First-principles data

r2SCAN run on amorphous indium gallium zinc oxide with an atomic ratio of In:Ga:Zn = 1:2:1, O atom (bonded to 2 In and 2 Zn; 3.83 Å from the defect) at an O vacancy (charge +2; the missing O was bonded to 1 In and 2 Ga; nearest metals Ga at 2.1 Å, In at 2.4 Å, Ga at 2.5 Å, Ga at 3.2 Å and Ga at 3.4 Å) (remark: not checked against measurements; a learned potential made the glass; without the cell's charged background, about 0.2 eV higher per unit of positive charge; with the core hole its sign may differ) finished: initial-state oxygen 1s core-electron binding energy minus its mean value in the film without defects = 0.19 eV, initial-state O 1s core-level shift (CLS) from the same atom's binding energy in the pristine structure = 0.17 eV
r2SCAN run on non-crystalline InGaZnO4, O atom (bonded to 1 In and 2 Zn; to 1 In and 3 Zn without the defect; 1.88 Å from the defect) at interstitial H (charge +1; as a hydroxyl; nearest metals Zn at 2.4 Å, Zn at 2.5 Å, Zn at 2.6 Å, In at 2.7 Å and Zn at 2.9 Å) (remark: not checked against measurements; a learned potential made the glass; includes a lasting rearrangement of the glass; without the cell's charged background, about 0.2 eV higher per unit of positive charge; with the core hole its sign may differ) finished: initial-state oxygen 1s core-electron binding energy minus its mean value in the film without defects = -0.28 eV, initial-state O 1s core-level shift (CLS) from the same atom's binding energy in the pristine structure = -0.04 eV
r2SCAN run on amorphous indium gallium zinc oxide with an atomic ratio of In:Ga:Zn = 3:1:2, O atom (bonded to 3 In and 1 Zn; 3.83 Å from the defect) at interstitial H (charge +1; as a hydroxyl; nearest metals In at 2.6 Å, In at 2.6 Å, In at 2.7 Å, In at 3.1 Å and In at 3.3 Å) (remark: not checked against measurements; a learned potential made the glass; without the cell's charged background, about 0.2 eV higher per unit of positive charge; with the core hole its sign may differ) finished: initial-state oxygen 1s core-electron binding energy minus its mean value in the film without defects = 0.29 eV, initial-state O 1s core-level shift (CLS) from the same atom's binding energy in the pristine structure = 0.03 eV
r2SCAN run on amorphous indium gallium zinc oxide with an atomic ratio of In:Ga:Zn = 3:1:1, O atom (bonded to 1 In, 1 Ga and 1 Zn; 3.99 Å from the defect) at interstitial H (charge -1; as a hydroxyl; nearest metals Zn at 2.3 Å, Zn at 2.4 Å, Ga at 2.5 Å, Ga at 2.6 Å and In at 2.6 Å) (remark: not checked against measurements; a learned potential made the glass; it may ionize in a larger cell; metals trap two of the electrons, and in HSE06 such forms are almost never as stable as charge +1; without the cell's charged background, about 0.2 eV higher per unit of positive charge; with the core hole its sign may differ) finished: initial-state oxygen 1s core-electron binding energy minus its mean value in the film without defects = 0.05 eV, initial-state O 1s core-level shift (CLS) from the same atom's binding energy in the pristine structure = 0.09 eV
r2SCAN run on amorphous In-Ga-Zn oxide (In:Ga:Zn = 1:1:2), O atom (bonded to 1 In and 3 Zn; 3.02 Å from the defect) at interstitial H (charge -1; as a hydroxyl; nearest metals Zn at 2.5 Å, In at 2.6 Å, Zn at 2.6 Å, Zn at 2.9 Å and Zn at 3.0 Å) (remark: not checked against measurements; a learned potential made the glass; it may ionize in a larger cell; metals trap two of the electrons, and in HSE06 such forms are almost never as stable as charge +1; includes a lasting rearrangement of the glass; without the cell's charged background, about 0.2 eV higher per unit of positive charge; with the core hole its sign may differ) finished: initial-state oxygen 1s core-electron binding energy minus its mean value in the film without defects = -0.34 eV, initial-state O 1s core-level shift (CLS) from the same atom's binding energy in the pristine structure = -0.22 eV
r2SCAN run on amorphous indium gallium zinc oxide with an atomic ratio of In:Ga:Zn = 2:1:2, O atom (bonded to 1 In and 3 Zn; 3.04 Å from the defect) at interstitial H (charge -1; as a hydroxyl; nearest metals Zn at 2.3 Å, In at 2.5 Å, Zn at 2.5 Å, In at 2.6 Å and Ga at 2.7 Å) (remark: not checked against measurements; a learned potential made the glass; it may ionize in a larger cell; metals trap two of the electrons, and in HSE06 such forms are almost never as stable as charge +1; includes a lasting rearrangement of the glass; without the cell's charged background, about 0.2 eV higher per unit of positive charge; with the core hole its sign may differ) finished: initial-state oxygen 1s core-electron binding energy minus its mean value in the film without defects = 0.13 eV, initial-state O 1s core-level shift (CLS) from the same atom's binding energy in the pristine structure = -0.34 eV
r2SCAN run on amorphous In-Zn oxide (In:Zn = 2:1), O atom (bonded to 4 In; 2.18 Å from the defect) at interstitial H (charge -1; as a hydroxyl; nearest metals Zn at 2.3 Å, Zn at 2.5 Å, In at 2.7 Å, In at 2.9 Å and In at 2.9 Å) (remark: not checked against measurements; a learned potential made the glass; it may ionize in a larger cell; metals trap two of the electrons, and in HSE06 such forms are almost never as stable as charge +1; includes a lasting rearrangement of the glass; without the cell's charged background, about 0.2 eV higher per unit of positive charge; with the core hole its sign may differ) finished: initial-state oxygen 1s core-electron binding energy minus its mean value in the film without defects = 0.06 eV, initial-state O 1s core-level shift (CLS) from the same atom's binding energy in the pristine structure = -0.04 eV
r2SCAN run on amorphous In-Ga-Zn oxide (In:Ga:Zn = 10:1:1), O atom (neighbours In at 2.02 Å (which has 5 O), In at 2.04 Å (5 O), In at 2.15 Å (4 O); 3.19 Å from the defect) at an O vacancy (charge 0; the missing O was bonded to 2 In and 1 Ga; nearest metals In at 1.7 Å, In at 1.8 Å, Ga at 2.2 Å, In at 3.6 Å and Zn at 3.8 Å) (remark: not checked against measurements; a learned potential made the glass; it may ionize in a larger cell; with the core hole its sign may differ) finished: initial-state oxygen 1s core-electron binding energy minus its mean value in the film without defects = -0.46 eV, initial-state O 1s core-level shift (CLS) from the same atom's binding energy in the pristine structure = -0.77 eV
r2SCAN run on amorphous indium gallium zinc oxide with an atomic ratio of In:Ga:Zn = 5:1:6, O atom (bonded to 2 In and 1 Zn; to 2 In and 2 Zn without the defect; 3.82 Å from the defect) at interstitial H (charge +1; as a hydroxyl; nearest metals In at 2.5 Å, In at 2.7 Å, In at 2.7 Å, Zn at 2.8 Å and Zn at 3.0 Å) (remark: not checked against measurements; a learned potential made the glass; without the cell's charged background, about 0.2 eV higher per unit of positive charge; with the core hole its sign may differ) finished: initial-state oxygen 1s core-electron binding energy minus its mean value in the film without defects = -0.09 eV, initial-state O 1s core-level shift (CLS) from the same atom's binding energy in the pristine structure = 0.07 eV
r2SCAN run on amorphous In-Ga-Zn oxide (In:Ga:Zn = 2:1:3), O atom (bonded to 3 In and 1 Zn; 2.84 Å from the defect) at an O vacancy holding two H (charge +2; as one H on metal and a hydroxyl; the missing O was bonded to 1 In and 2 Zn; nearest metals Zn at 1.9 Å, In at 2.2 Å, Zn at 2.4 Å, In at 3.1 Å and Zn at 3.6 Å) (remark: not checked against measurements; a learned potential made the glass; without the cell's charged background, about 0.2 eV higher per unit of positive charge; with the core hole its sign may differ) finished: initial-state oxygen 1s core-electron binding energy minus its mean value in the film without defects = 0.43 eV, initial-state O 1s core-level shift (CLS) from the same atom's binding energy in the pristine structure = 0.43 eV
r2SCAN run on non-crystalline Ga2O3, O atom (bonded to 3 Ga; 3.17 Å from the defect) at an O vacancy holding one H (charge +1; as H on metal; the missing O was bonded to 3 Ga; nearest metals Ga at 1.7 Å, Ga at 2.5 Å, Ga at 2.6 Å, Ga at 3.6 Å and Ga at 3.6 Å) (remark: not checked against measurements; a learned potential made the glass; includes a lasting rearrangement of the glass; without the cell's charged background, about 0.2 eV higher per unit of positive charge; with the core hole its sign may differ) finished: initial-state oxygen 1s core-electron binding energy minus its mean value in the film without defects = -0.51 eV, initial-state O 1s core-level shift (CLS) from the same atom's binding energy in the pristine structure = -0.15 eV
r2SCAN run on amorphous ternary oxide containing indium and zinc in a mole ratio of 5 to 1, O atom (bonded to 3 In and 1 Zn; 2.88 Å from the defect) at an O vacancy (charge 0; the missing O was bonded to 4 In; nearest metals In at 1.8 Å, In at 2.0 Å, In at 2.8 Å, In at 2.8 Å and In at 3.7 Å) (remark: not checked against measurements; a learned potential made the glass; the structure isn't a minimum in HSE06; it may ionize in a larger cell; includes a lasting rearrangement of the glass; with the core hole its sign may differ) finished: initial-state oxygen 1s core-electron binding energy minus its mean value in the film without defects = 0.03 eV, initial-state O 1s core-level shift (CLS) from the same atom's binding energy in the pristine structure = 0.17 eV